- Al2Ga2PN3 in P3m1: TASK theoretical bandgap 0.00 eV
- Al5B2P2N5 in R3m: DFT (LDA) (remark: doubtful: it includes the strain energy of another functional's geometry) formation energy per atom -1.05 eV/atom
- ZnMnIn2F6 in Fm-3m: DFT-r2SCAN (remark: without LO-TO splitting) highest Γ-point phonon frequency 472 cm⁻¹
- TiZrHfS6 in Cm, +1.2% uniaxial strain along [010]: DD-RSH-CAM theoretical bandgap 1.43 eV
- Ti2Ge5C7 in R3m, +2.4% biaxial strain in the (0001) plane: GFN1-xTB (tight binding) strain energy 14.17 meV/atom, mean in-plane normal stress in the tension-positive convention 7.485 GPa
- orthorhombic perovskite MgTiO3 in Pnma: SOGGA theoretical bandgap 2.43 eV; vs lab value: MgTiO3 (geikielite, R-3): band gap 3.7 eV
- Ti6ZnAs2 in P-62m: DFT-PBEsol (remark: without LO-TO splitting) highest Γ-point phonon frequency 331 cm⁻¹
- KSiH3 in P21/m: DFT-HSE06 theoretical smallest direct gap 3.057 eV
- Ag2Ni3Mg in P-3m1: DFT-PBEsol c33 279.0 GPa, c44 38.06 GPa, Poisson's ratio (Voigt–Reuss–Hill average) 0.370, polycrystalline longitudinal elastic wave velocity v_l 4.753 km s⁻¹, transverse wave speed c_T in a polycrystalline solid 2.162 km s⁻¹, θ_D from elastic constants 305.7 K
- CuAg2AsTe4 in I-4: PET-OMAD-S (machine-learned potential) lowest ω_opt(Γ) (< 0 if imaginary) 21.92 cm⁻¹
- InKO2 in P63/mmc, +2% biaxial strain in the (11-20) plane: N12 strain energy 6.039 meV/atom, mean in-plane normal stress in the tension-positive convention 3.450 GPa
- L10 PdPt in P4/mmm: DFT (LDA) electronic density of states near the Fermi level (within about 0.2 eV) 1.796 states/eV per atom, mean Fermi speed 3.439 10⁵ m/s
- Ru5NiPt2 in I4/mmm, on the lattice of Co2NiRu5: PET-OMat-S (machine-learned potential) lowest ω_opt(Γ) (< 0 if imaginary) 135.9 cm⁻¹
- Sc2PSe in P4/mmm, on the lattice of Sc2AsSe: DFT-PBEsol electronic density of states near the Fermi level (within about 0.2 eV) 0.391 states/eV per atom, mean Fermi speed 6.304 10⁵ m/s, directionally averaged bare plasma frequency 4.722 eV, Drude plasma frequency for light polarized in the basal plane 4.690 eV, c-axis Drude plasma frequency 4.785 eV, direction-averaged ρλ 15.15 10⁻¹⁶ Ω m²
- Pb4SO3 in Pm: r2SCAN+rVV10 (remark: doubtful: the cell and its end members may not have kept one structure) ΔE_mix vs. Pbcm PbO and Pbcm PbS 162.8 meV/atom
- Co10TiAl in Imm2: DFT (LDA) electronic density of states near the Fermi level (within about 0.4 eV) 1.340 states/eV per atom, spin polarization near E_F -40.92 %, highest spin magnetic moment among all atomic sites 1.236 Bohr magnetons
- Ir10MoTa in C2/m: DFT-PBEsol bulk modulus B_0 365 GPa
- La6Sb3SeS2 in C2/m: DFT-r2SCAN volume 31.2 Å³ per atom
- Nb2HfN in P4/nmm, +3% biaxial strain in the (001) plane: DFT-r2SCAN volume 15.6 Å³ per atom
- LiLaSe2 in R-3m: SevenNet-l3i5 (machine-learned potential) bulk modulus B_0 34 GPa
- Zn3Si in Pmmm: DFT-HSE06 electronic density of states near the Fermi level (within about 0.2 eV) 0.277 states/eV per atom, mean Fermi speed 12.17 10⁵ m/s
- Sr4ZrPb3O12 in P-1: DFT-PBEsol volume 14.4 Å³ per atom
- Cu5Si in P-62m, -3% uniaxial strain along [11-20]: DFT-HSE06 theoretical bandgap 0.00 eV
- GaScTe3 in Cmc21: r2SCAN+D3(BJ) ρ 5.316 g/cm3, mean NN distance 2.666 Å, lattice parameter along the a axis 4.138 Å, b-axis lattice constant 21.88 Å, c 6.864 Å, ⟨d_NN⟩ (Ga site, 4-fold coordination) 2.631 Å
- MgPbSn4Se3S3 in P2/m: MACE-MPA-0 (machine-learned potential) arithmetic mean of the Voigt and Reuss shear moduli 20.00 GPa, E_VRH 51.98 GPa, largest normal-mode wavenumber at the simulation cell's Brillouin-zone center 233.1 cm⁻¹, Poisson's ratio (Voigt–Reuss–Hill average) 0.299, polycrystalline longitudinal elastic wave velocity v_l 3.561 km s⁻¹, transverse wave speed c_T in a polycrystalline solid 1.906 km s⁻¹
- CsAgPo in P4/nmm, +3% biaxial strain in the (001) plane: DFT-PBEsol (remark: without LO-TO splitting) highest Γ-point phonon frequency 86 cm⁻¹
- Zn4Sn3GeN8 in P1, at 15 GPa: DFT-r2SCAN (remark: without LO-TO splitting) highest Γ-point phonon frequency 778 cm⁻¹
- RuO4 in C2/c: r2SCAN+D3(BJ) lowest ω_opt(Γ) (< 0 if imaginary) 50.93 cm⁻¹
- Sr2OIBr in Ima2, -0.75% biaxial strain in the (100) plane: vdW-DF-cx theoretical bandgap 3.60 eV
- PtAuAg2 in R3m: AM05 electronic density of states near the Fermi level (within about 0.2 eV) 0.345 states/eV per atom, mean Fermi speed 9.357 10⁵ m/s
- NiV4 in C2/m: DFT-PBEsol bulk modulus B_0 204 GPa
- PbZnAg2Te4 in I-42m, at 3 GPa: DFT-r2SCAN volume 31.0 Å³ per atom